DFT results

Ti_W in a-W2N, site-averaged | PBEsol on r²SCAN geometries (remark: not checked against measurements; a learned potential made the glass; some hops don't start from their lowest state; sites were chosen for an easy hop of the host's atom) | jump barrier into an adjacent tungsten vacancy 0.84 eV
Ag_W in a-WN, site-averaged | PBEsol on r²SCAN geometries (remark: not checked against measurements; a learned potential made the glass; only 2 sites gave a value; sites were chosen for an easy hop of the host's atom) | jump barrier into an adjacent tungsten vacancy 0.08 eV
Sn_W in a-W2C, site-averaged | RPBE on r²SCAN geometries (remark: not checked against measurements; a learned potential made the glass; only 1 site gave a value; sites were chosen for an easy hop of the host's atom) | jump barrier into an adjacent tungsten vacancy 0.68 eV | ΔEa vs W self-diffusion, vacancy hop (barrier difference − binding) 0.20 eV
Sn_W in a-W4N, site-averaged | RPBE on r²SCAN geometries (remark: not checked against measurements; a learned potential made the glass; only 1 site gave a value; sites were chosen for an easy hop of the host's atom) | jump barrier into an adjacent tungsten vacancy 0.39 eV | ΔEa vs W self-diffusion, vacancy hop (barrier difference − binding) -1.66 eV
Mg_W in a-W2C, site-averaged | r2SCAN meta-GGA (remark: not checked against measurements; a learned potential made the glass; only 1 site gave a value; sites were chosen for an easy hop of the host's atom) | jump barrier into an adjacent tungsten vacancy 0.46 eV | ΔEa vs W self-diffusion, vacancy hop (barrier difference − binding) 0.02 eV
Pd_W in a-W2N, site-averaged | r2SCAN meta-GGA (remark: not checked against measurements; a learned potential made the glass; some hops end in hardly any well; sites were chosen for an easy hop of the host's atom) | jump barrier into an adjacent tungsten vacancy 0.98 eV | ΔEa vs W self-diffusion, vacancy hop (barrier difference − binding) -0.71 eV
Sn_W in a-WN, site-averaged | r2SCAN meta-GGA (remark: not checked against measurements; a learned potential made the glass; sites were chosen for an easy hop of the host's atom) | jump barrier into an adjacent tungsten vacancy 0.30 eV
P_W in a-W2N, site-averaged | RPBE on r²SCAN geometries (remark: not checked against measurements; a learned potential made the glass; some hops end in hardly any well; only 2 sites gave a value; sites were chosen for an easy hop of the host's atom) | jump barrier into an adjacent tungsten vacancy 1.49 eV
Cu_W in a-W2C, site-averaged | RPBE on r²SCAN geometries (remark: not checked against measurements; a learned potential made the glass; some hops end in hardly any well; sites were chosen for an easy hop of the host's atom) | jump barrier into an adjacent tungsten vacancy 0.24 eV
Li on W's site in amorphous W2N, mean over sites | r2SCAN meta-GGA (remark: not checked against measurements; a learned potential made the glass; sites were chosen for an easy hop of the host's atom) | jump barrier into an adjacent tungsten vacancy 0.34 eV
Si_W in a-WN, site-averaged | RPBE on r²SCAN geometries (remark: not checked against measurements; a learned potential made the glass; some hops don't start from their lowest state; sites were chosen for an easy hop of the host's atom) | jump barrier into an adjacent tungsten vacancy 0.48 eV
Ir on W's site in amorphous W4N, mean over sites | r2SCAN meta-GGA (remark: not checked against measurements; a learned potential made the glass; other atoms move most in some hops; sites were chosen for an easy hop of the host's atom) | jump barrier into an adjacent tungsten vacancy 0.86 eV
Ta_W in a-WN, site-averaged | RPBE on r²SCAN geometries (remark: not checked against measurements; a learned potential made the glass; sites were chosen for an easy hop of the host's atom) | jump barrier into an adjacent tungsten vacancy 1.09 eV
Cu_W in a-W2N, site-averaged | PBEsol on r²SCAN geometries (remark: not checked against measurements; a learned potential made the glass; only 2 sites gave a value; sites were chosen for an easy hop of the host's atom) | jump barrier into an adjacent tungsten vacancy 0.34 eV | ΔEa vs W self-diffusion, vacancy hop (barrier difference − binding) -0.76 eV
Ru_W in a-Ru46W28N26, site-averaged | r2SCAN meta-GGA (remark: not checked against measurements; a learned potential made the glass; some hops end in hardly any well; only 2 sites gave a value; sites were chosen for an easy hop of the host's atom) | jump barrier into an adjacent tungsten vacancy 1.26 eV | ΔEa vs W self-diffusion, vacancy hop (barrier difference − binding) -0.05 eV
Ta on W's site in amorphous W4N, mean over sites | RPBE on r²SCAN geometries (remark: not checked against measurements; a learned potential made the glass; sites were chosen for an easy hop of the host's atom) | jump barrier into an adjacent tungsten vacancy 0.59 eV